Computed values

[DFT (r2SCAN)] Ni2Al3 (space group P-3m1, no. 164), vacancy-mediated La diffusion, on the Ni sublattice, in a pair with one Ni vacancy (remark: in the lowest pair an atom of Al has filled the Ni vacancy and left its own site empty): magnetic moment of La in the lowest-energy state = 0 μB, ΔV_rel (ground state) = 18.1 Å^3, shortest La–Al interatomic distance in the most stable configuration = 2.96 Å, shortest La–Ni interatomic distance in the most stable configuration = 3.08 Å